Formula	Space group	Case	Theory	Result	expt.
rhombohedral Tl₃TaSe₂	R3m, #160	-	r²SCAN+rVV10	volumetric mass density 10.23 g/cm³; decomposition energy (negative if stable) 39 meV per atom; cohesive energy per atom 3.95 eV atom⁻¹; Fermi-level density of states 0.35 per eV per atom	-
cubic LiAg₆Au	Fm-3m, #225	-	DFT-r2SCAN	volumetric mass density 10.39 g/cm³; cohesive energy per atom 2.86 eV atom⁻¹; Fermi-level density of states 0.25 per eV per atom	-
tetragonal Ba₃RuOH₆	P4/mbm, #127	-	DFT-r2SCAN	volumetric mass density 5.60 g/cm³; decomposition energy (negative if stable) 396 meV per atom; cohesive energy per atom 3.31 eV atom⁻¹; Fermi-level density of states 0.19 per eV per atom	-
monoclinic LiAg₃Si₂O₆	C2/m, #12	-	r²SCAN+rVV10	volumetric mass density 6.46 g/cm³; decomposition energy (negative if stable) 18 meV per atom; cohesive energy per atom 5.04 eV atom⁻¹	-
monoclinic Al₄SiO₈	C2/m, #12	-	DFT-r2SCAN	volumetric mass density 3.55 g/cm³; decomposition energy (negative if stable) 61 meV per atom; cohesive energy per atom 6.40 eV atom⁻¹	Al4SiO8 (2:1 mullite, Pbam): density = 3.125 g/cm³ (298 K, X-ray diffraction)
tetragonal BaPdF₄	I4/mcm, #140	-	r²SCAN+rVV10	volumetric mass density 5.19 g/cm³; decomposition energy (negative if stable) 11 meV per atom; cohesive energy per atom 4.51 eV atom⁻¹	BaPdF4 (KBrF4 type, I4/mcm): density = 5.17 g/cm³ (pycnometry)
PbBiSe3	Cm	no spin	r²SCAN+rVV10	volumetric mass density 7.63 g/cm³; cohesive energy per atom 3.14 eV atom⁻¹; Fermi-level density of states 0.339 per eV per atom	-
rhombohedral La₃MgS₄	R-3m, #166	-	DFT-r2SCAN	volumetric mass density 5.00 g/cm³; decomposition energy (negative if stable) 81 meV per atom; cohesive energy per atom 5.32 eV atom⁻¹; Fermi-level density of states 0.46 per eV per atom	-
monoclinic ZrSe₂S	P2₁/m, #11	-	vdW-DF-cx	volumetric mass density 5.30 g/cm³; decomposition energy (negative if stable) -14 meV per atom	-
Ba4ZnGaN4	P-1	-	optB86b-vdW	volumetric mass density 5.56 g/cm³; decomposition energy (negative if stable) 26 meV per atom	-
ScTi4C4O	I4/m	-	DFT-r2SCAN	volumetric mass density 4.78 g/cm³; decomposition energy (negative if stable) 43 meV per atom; cohesive energy per atom 7.02 eV atom⁻¹; Fermi-level density of states 0.19 per eV per atom	-
monoclinic Cs₅SnAs₂P	P2₁/c, #14	-	r²SCAN+rVV10	volumetric mass density 4.63 g/cm³; decomposition energy (negative if stable) 11 meV per atom; cohesive energy per atom 2.46 eV atom⁻¹	-
rhombohedral Sn₂As₃	R-3m, #166	-	optB86b-vdW	volumetric mass density 6.51 g/cm³; decomposition energy (negative if stable) 73 meV per atom; Fermi-level density of states 0.48 per eV per atom	-
trigonal Tl₆Ge₂O₇	P-3, #147	-	DFT-r2SCAN	volumetric mass density 7.04 g/cm³; decomposition energy (negative if stable) -27 meV per atom; cohesive energy per atom 3.90 eV atom⁻¹	-
rhombohedral Sc₂PdB₃C₃Bi	R3, #146	-	DFT-r2SCAN	volumetric mass density 5.62 g/cm³; decomposition energy (negative if stable) 117 meV per atom; cohesive energy per atom 6.04 eV atom⁻¹	-
tetragonal ScVIr₂Sb₂	I-42d, #122	-	DFT-r2SCAN	volumetric mass density 10.26 g/cm³; decomposition energy (negative if stable) -66 meV per atom; cohesive energy per atom 5.48 eV atom⁻¹	-